Crystal  Symmetry  Method  Result
jadarite (LiNaHSiB3O8)  -  r²SCAN  first-neighbor distance r(H–O) 0.97 Å; first-neighbor distance r(B–O) 1.36 Å; first-neighbor distance r(Si–O) 1.62 Å; first-neighbor distance r(Li–O) 1.88 Å; first-neighbor distance r(Na–O) 2.25 Å
GaInNa2F6  #146  r²SCAN  Ga 4p electron count per atom (filled states) 0.6; centroid of the occupied Ga 4p PDOS (E_VBM = 0) -5.23 eV; F 2p electron count per atom (filled states) 5.6; centroid of the occupied F 2p PDOS (E_VBM = 0) -3.90 eV